According to r2SCAN+rVV10, a Si atom (in a molecule with no bond to the surface; bonded to 3 H and N; one of 3 alike) of intact adsorbed trisilylamine on amorphous Al2O3 with 7.2 OH per nm² (coverage 0.90 per nm²) (remark: one small patch, and a learned potential made the glass; the surface is metastable, as it has a lower form) has a minimum Si–H bond length of 1.48 Å, a distance from Si to its farthest bonded H neighbor of 1.49 Å, a bond distance R(Si–N) of 1.73 Å and a vertical position with respect to the top non-H surface atom prior to adsorption of 0.3 Å.
At the r2SCAN+rVV10 level, a Si atom (in H7NSi3; bonded to 2 H and N, and to O of the surface; one of 2 alike) of reacted trisilylamine (split into H8NSi3 (on Hf and O) and H (on Hf)) on pristine monoclinic HfO2(001) (coverage 0.95 per nm²) (remark: the surface is metastable, as it has a lower form; other products may be lower) shows a minimum Si–H bond length of 1.47 Å, a distance from Si to its farthest bonded H neighbor of 1.53 Å, a bond distance R(Si–N) of 1.70 Å, an adsorbate–surface Si–O bond length of 1.65 Å and a vertical position with respect to the top non-H surface atom prior to adsorption of 1.4 Å.
At the r2SCAN+rVV10 level, a Si atom (bonded to 4 H, and to 2 O of the surface) of intact adsorbed SiH4 on hydroxylated m-ZrO2(-111) at a bridging OH coverage of 4.5 nm⁻² (coverage 0.75 per nm²) (remark: a bond of the surface opens) shows a minimum Si–H bond length of 1.50 Å, a distance from Si to its farthest bonded H neighbor of 1.70 Å, a distance from Si to the nearest surface O atom of 1.81 Å, a Si-O bond length to surface (max) of 1.82 Å and a vertical position with respect to the top non-H surface atom prior to adsorption of 0.7 Å.
According to r2SCAN+rVV10, a Si atom (in SiH3; bonded to 3 H, and to Ge of the surface) of the adsorbed product of the step Ge-H* + SiH3(NiPr2) → Ge-SiH3* + HNiPr2 on Ge(100)-(2×1):H with H–Ge–Ge–H dimers (coverage 0.78 per nm²) (remark: the product may have lower forms) has a minimum Si–H bond length of 1.48 Å, a distance from Si to its farthest bonded H neighbor of 1.49 Å, an adsorbate–surface Si–Ge bond length of 2.37 Å and a vertical position with respect to the top non-H surface atom prior to adsorption of 2.2 Å.